formula & symmetry & case & functional & result \\
\hline
Ba2Fe6O11 & Pnnm & interstitial O & r²SCAN+U & binding energy of an extra oxygen atom to the host lattice -0.68 eV; ΔV$_{rel}$(O_i) 6.6 Å^3; O-induced change in net cell magnetic moment (one atom added) 0.00 Bohr magnetons; magnitude of ΔV on incorporation of one O atom 6.57 Å^3 \\
PdNi$_2$Nb$_8$Sb$_4$ & I$\bar{4}$2m & point defect O$_\text{i}$ & DFT-r2SCAN & binding energy of an extra oxygen atom to the host lattice 1.70 eV; ΔV$_{rel}$(O_i) 11.9 Å^3; O-induced change in net cell magnetic moment (one atom added) 0.00 Bohr magnetons \\